First-principles data

## (121)-oriented orthorhombic Ca1 Cu1 O3 surface (space group Pnma)
r2SCAN results
surface energy γ: 0.96 J/m^2

## ZnAlSbTe (space group R3m)
r2SCAN results
mass density: 4.88 g/cm³
energy relative to competing phases: 9 meV/atom
cohesive energy (E_coh): 2.88 eV/atom

## CaRhIr (space group P4122), (211) surface
r2SCAN results
surface energy γ: 1.70 J/m^2

## Li6Mg3CrSi2O12 (space group P1)
r2SCAN+U results
bulk modulus B_0: 88 GPa